First-principles data

a 5-layer stack of BN in Ab Bc Ca Bc Ca stacking, sites lettered from the bottom, anions in capitals; DFT (LDA) (remark: not checked against measurements); VB edge position relative to E_vac on the upper side -5.838 eV; E_CBM − E_vac (top side) -1.825 eV
Al/Rh-terminated RhAl(110) with adsorbed CH₃NH₂; optB88-vdW//rev-vdW-DF2 (remark: the same calculation in rev-vdW-DF2 missed its lab check); E_ads (negative if bound) -1.11 eV; formation energy referenced to gas-phase CH₄, NH₃ and H₂ -0.08 eV
non-crystalline In–Ga–Zn oxide with [In]:[Ga]:[Zn] = 1:3:6, Zn atom (bonded to 4 O; 2.97 Å from the defect) at an O vacancy holding two H (charge +2; as one H on metal and a hydroxyl; the missing O was bonded to 1 In, 1 Ga and 2 Zn; nearest metals Ga at 1.9 Å, Zn at 2.0 Å, Zn at 2.2 Å, In at 3.1 Å and Ga at 3.5 Å); DFT-r2SCAN (remark: not checked against measurements; a learned potential made the glass; without the cell's charged background, about 0.2 eV higher per unit of positive charge; with the core hole its sign may differ); initial-state ΔBE(Zn 1s) vs. the Zn mean in the defect-free film -0.01 eV; initial-state contribution to the Zn 1s binding energy shift, referenced to the same atom with no defect present -0.06 eV
6-cation-layer brookite TiO₂(100) slab in vacuum, planes indexed in a 9.2 Å × 5.4 Å × 5.1 Å cell, 3 O → 2 N exchanges at a coverage of 1 per 28 Å² cell on each face; r2SCAN+rVV10 (remark: not checked against measurements); mean d(M–O_3c) at the surface 2.01 Å; Bader partial charge averaged over surface oxygen atoms bridging 3 cations -1.24 e
first intermediate along the pathway for aqueous Ti–O cleavage by H₃PO₄ in TiO₂ modeled as the TiF₃-OTi(OH)₃ cluster, 3 further explicit waters, etchant at 1 mol/L, a path on which the metal first binds the new group; at this point: with the bond whole and a new group other than water on the metal; B3LYP-D4/C-PCM; internuclear distance of the scissile Ti–O bond to the leaving group 1.755 Å
Si(100)-(2×1), with one OH and one H on each dimer, and every OH on the same side of the row, etch step (*Si)2(*SiH)Si(OH) + H2O(g) → (*Si)2Si(OH)2 + *SiH2 (H2O breaking the Si-Si dimer bond), 1.18 nm² cell; transition-state theory on HSE06-D3(BJ)//r2SCAN+rVV10 (remark: r2SCAN+rVV10 missed its lab check on barriers); log10(rate/s⁻¹) per free site, from the gas at 1 Torr and 25 °C -13.2; log10(rate/s⁻¹) per free site, from the gas at 1 Torr and 250 °C -6.9; log10(rate/s⁻¹) per free site, from the gas at 1 Torr and 600 °C -3.4; log10 of the rate coefficient in s⁻¹ for crossing the activation barrier from the adsorbed state, 25 °C -12.1; log10 of the rate coefficient in s⁻¹ for crossing the activation barrier from the adsorbed state, 250 °C -1.8; log10 of the rate coefficient in s⁻¹ for crossing the activation barrier from the adsorbed state, 600 °C 3.7
C substituting for Si at the Σ3 (111)[1-10] symmetric tilt grain boundary in fluorite NiSi2, substituting on the most compressed Si site, one solute atom per 0.88 nm²; DFT-r2SCAN (remark: not checked against measurements; the solute relaxes over 1 Å off that site); segregation energy relative to a substitutional site in bulk NiSi₂ (negative = favorable segregation) 0.12 eV
hexagonal Cu₃Sn (space group #194); LAK (remark: not checked against measurements); total Fermi surface area, summed over both spins 31.1 Å⁻²; average Fermi velocity 10.9 ×10⁵ m/s; N(EF) 0.251 states/(eV atom)
adsorbed O₂ on Rh(211); RPBE//rev-vdW-DF2 (remark: the same calculation in rev-vdW-DF2 missed its lab check on binding energies; some starts fell apart, so it may be short-lived); harmonic ΔG_ads at 200 °C, 10 Pa -0.43 eV; harmonic ΔG_ads at 300 °C, 10 Pa -0.19 eV; harmonic ΔG_ads at 400 °C, 10 Pa 0.06 eV
5-layer stack of MoS2 in AbA CaC AcA CaC AcA stacking, stacking notation starts at the bottom, capitals mark anions; HSE06 on r2SCAN+rVV10 geometries (remark: not checked against measurements); Γ-point valence band edge referenced to the upper vacuum level -5.766 eV; layer 1 contribution to the VBM (layers counted from the bottom) 9 %; layer 2 contribution to the VBM (layers counted from the bottom) 30 %; layer 3 contribution to the VBM (layers counted from the bottom) 35 %; layer 4 contribution to the VBM (layers counted from the bottom) 21 %; layer 5 contribution to the VBM (layers counted from the bottom) 4 %
a-SiO₂ (4.1 F/nm²), etch step (*O)SiF3 + HF(g) + NH3(g) → *OH + NH3(g) + SiF4(g) (HF breaking the last Si-O back bond, with NH3 as the proton's relay; once the site has reacted with 1 HF), surface Si with pre-reaction bonds to F of 1.56, 1.57 and 1.57 Å and to O of 1.61 Å, of which the 1.61 Å one breaks, lateral cell area 1.45 nm²; HSE06-D3(BJ)//r2SCAN+rVV10 with a CCSD(T) cluster correction (remark: not checked against measurements; a lower adsorbed state, with the proton already passed, may exist; one patch of a glass that a learned potential made; one site of one small amorphous model; the surface is metastable, as it has a lower form); co-adsorption energy of the two reactant molecules (negative if bound) -1.04 eV
the reaction HI* + O* → OH* + I* on Si-terminated CoSi2(111); rev-vdW-DF2 (remark: not checked against measurements); ΔE of reaction with adsorbates at infinite separation -1.67 eV